First-principles data

We ran r²SCAN on BaPt2GaGe (I4mm) and found that its nearest-neighbour Pt–Ge distance is 2.50 Å, its nearest-neighbour Pt–Ga distance is 2.52 Å and its nearest-neighbour Ba–Pt distance is 3.53 Å.

When Bi2GeO5 (Pnma) is calculated with r²SCAN, the nearest-neighbour Ge–O distance is 1.74 Å and the nearest-neighbour Bi–O distance is 2.12 Å.

We ran r2SCAN+rVV10 on LiCuPaTe3 (Cmcm, #63) and found that its nearest-neighbour Cu–Te distance is 2.61 Å, its nearest-neighbour Li–Te distance is 2.89 Å and its nearest-neighbour Pa–Te distance is 3.06 Å.

We ran r²SCAN on Au3In2Ge (Cmc2_1, #36) and found that its nearest-neighbour Au–Ge distance is 2.58 Å and its nearest-neighbour Au–In distance is 2.82 Å.

When NaPt2Ga2 (P4/mbm, #127) is calculated with r²SCAN, the nearest-neighbour Pt–Ga distance is 2.59 Å and the shortest Na–Na bond length is 2.77 Å.

We ran r²SCAN on La2CoRhGe4 (Amm2, #38) and found that its nearest-neighbour Co–Ge distance is 2.32 Å, its nearest-neighbour Rh–Ge distance is 2.43 Å and its nearest-neighbour La–Ge distance is 3.17 Å.

When Na5ErMo4O16 (I4_1/a, #88) is calculated with r²SCAN, the nearest-neighbour Mo–O distance is 1.74 Å, the nearest-neighbour Na–O distance is 2.29 Å and the nearest-neighbour Er–O distance is 2.34 Å.

When Na2Pb(BO3)2 (R-3) is calculated with r²SCAN, the nearest-neighbour B–O distance is 1.38 Å, the nearest-neighbour Pb–O distance is 2.17 Å and the nearest-neighbour Na–O distance is 2.29 Å.